Simulation summary

- MgZrIr2 intermetallic (space group P4/mmm, No. 123): r2SCAN Zr 4d partial density of states at the Fermi level per eV per Zr atom 0.11, Ir 5d partial density of states at the Fermi level per eV per Ir atom 0.15
- AsO2 (space group C2/c): r2SCAN heat of formation -1.14 eV/atom [measured: As2O4 (phase not stated): formation enthalpy = -734.3 kJ/mol (298 K)]
- Rb3Ag2CdCl9 (space group P-3m1): HSE06 theoretical VBM–CBM gap 0.00 eV
- Zr4GaP (zirconium gallium phosphide) (space group P4/mcc, No. 124): r2SCAN intraband plasma frequency 2.94 eV, root mean square (RMS) electron velocity on the Fermi surface 3.43 ×10⁵ m/s, λ × ρ_0 22.0 ×10⁻¹⁶ Ω m², minimum unscreened plasma frequency 2.66 eV, plasma frequency along the direction where it is highest 3.44 eV, product of resistivity and electron mean free path along the most favourable axis 19.0 ×10⁻¹⁶ Ω m²
- MgNiRh2 (space group P4/mmm): r2SCAN (remark: metallic, and in good metals electrons carry most of the heat) B/G ratio 2.41, longitudinal sound velocity 5.50 km/s, shear wave velocity 2.84 km/s, average elastic wave velocity v_m 3.18 km/s, Θ_D 400 K, minimum phonon thermal conductivity 1.1 W/mK
- Sc5PdAu4 (space group P4/mmm): r2SCAN 400–700 nm absorption cross section per volume of a sphere in water in the small-particle limit 28 μm²/μm³, 700–1350 nm absorption cross section per volume of a sphere in water in the small-particle limit 8.2 μm²/μm³
- Mg2Pd9As (magnesium palladium arsenide) (space group P4/mmm, No. 123): r2SCAN R at λ = 450 nm 62 %, R at λ = 550 nm 62 %, R at λ = 633 nm 62 %, R at λ = 650 nm 63 %
- Y2Zn5In intermetallic (space group Cmcm, No. 63): r2SCAN average atomic basin volume of yttrium from Bader analysis 16.9 Å³, average atomic basin volume of zinc from Bader analysis 18.4 Å³, average atomic basin volume of indium from Bader analysis 30.4 Å³
- Sr2RhIr3As4 (strontium rhodium iridium arsenide) (space group P-4m2, No. 115): r2SCAN magnetic moment 0.03 Bohr magnetons per atom
- AcB2BrO4 (space group P-1, No. 2): r2SCAN ⟨q_Bader⟩(Ac) 2.36 e, ⟨q_Bader⟩(B) 2.43 e, ⟨q_Bader⟩(O) -1.62 e, ⟨q_Bader⟩(Br) -0.74 e
- AsBaClO2 (space group Cmcm, No. 63): r2SCAN c-axis hole effective mass 2.4 m_0, hole effective mass along a 2.9 m_0
- ScHfB4 (scandium hafnium boride) (space group Immm, No. 71): r2SCAN ⟨q_Bader⟩(Sc) 1.57 e, ⟨q_Bader⟩(Hf) 1.71 e, ⟨q_Bader⟩(B) -0.82 e
- C9H10NO9Sm (space group P-1): r²SCAN+rVV10 V/N 10.1 Å³/atom
- CaCuAl3 intermetallic (space group I4mm, No. 107): r2SCAN per-atom electron population of the occupied Cu(3d) states 9.7, occupied Cu 3d band centre relative to E_F -3.56 eV, per-atom electron population of the occupied Al(3p) states 2.5, occupied Al 3p band centre relative to E_F -2.90 eV
- Ni3IrSe8 (nickel iridium selenide) (space group P-3m1, No. 164): r²SCAN+rVV10 first-neighbor distance r(Ni–Se) 2.37 Å, first-neighbor distance r(Ir–Se) 2.46 Å
- ZnF3 (zinc fluoride) (space group Pm-3m, No. 221): r2SCAN 400–700 nm absorption cross section per volume of a sphere in water in the small-particle limit 73 μm²/μm³, 700–1350 nm absorption cross section per volume of a sphere in water in the small-particle limit 22 μm²/μm³
- As2PRbZn4 (space group P4/mmm, No. 123): r2SCAN electron effective mass m_n* (density of states) 0.66 m_0, effective density of states at the conduction band edge at 300 K 1.3e+19 cm^-3, energy difference between the first and second conduction bands 1.19 eV, hole effective mass m_h* 0.52 m_0, valence band DOS mass 2.3 m_0, effective DOS N_v (T = 300 K) 8.7e+19 cm^-3
- KHg2O2I (space group P6222): r²SCAN+rVV10 per-atom electron population of the occupied I(5p) states 5.7, centre of gravity of the occupied I 5p states with respect to the top of the valence band -0.97 eV
- Ag3GaAl (space group Cmcm): r2SCAN average atomic basin volume of silver from Bader analysis 18.7 Å³, average atomic basin volume of gallium from Bader analysis 17.3 Å³, average atomic basin volume of aluminum from Bader analysis 10.7 Å³
- Ta5SnB2 (tantalum tin boride) (space group I4/mcm, No. 140): r2SCAN resistivity–mean free path product along the worst axis 21.6 ×10⁻¹⁶ Ω m²
- Sr2Ag4Ga3Ge (strontium silver gallium germanide) (space group P-4m2, No. 115): r2SCAN Sr 4d partial density of states at the Fermi level per eV per Sr atom 0.45, Ag 4d partial density of states at the Fermi level per eV per Ag atom 0.072, Ga 4s partial density of states at the Fermi level per eV per Ga atom 0.062, Ga 4p partial density of states at the Fermi level per eV per Ga atom 0.63, Ge 4s partial density of states at the Fermi level per eV per Ge atom 0.053, Ge 4p partial density of states at the Fermi level per eV per Ge atom 0.42
- Mg6GaO8 (magnesium gallium oxide) (space group Fm-3m, No. 225): r2SCAN 400–700 nm absorption cross section per volume of a sphere in water in the small-particle limit 5.0 μm²/μm³, 700–1350 nm absorption cross section per volume of a sphere in water in the small-particle limit 12 μm²/μm³
- ZrPt2Ag intermetallic (space group I4/mmm, No. 139): r2SCAN R at λ = 450 nm 56 %, R at λ = 550 nm 54 %, R at λ = 633 nm 53 %, R at λ = 650 nm 53 %
- KTl2IrBr8 (potassium thallium iridium bromide) (space group P2/m, No. 10), Mössbauer signal from 193Ir nuclei: r²SCAN+rVV10 chemical isomer shift of Ir relative to iridium metal -1.51 mm/s